The neutral Ni vacancy (12-fold site) in MgNi₃ in P4̄m2 (magnesium-rich, 24 atoms/cell) was studied in MS-B86bl (remark: doubtful: it includes the strain energy of another functional's geometry), where its defect formation energy equals 1.16 eV. Within DFT-PBEsol, the neutral P vacancy (site 1 of 5) in B₆P₅As in Cm (24-site supercell, all Δμ = 0 relative to the elemental phases) (remark: doubtful: the cell, or its vacuum, may be too small for this result) is found to have a defect formation energy of 4.82 eV.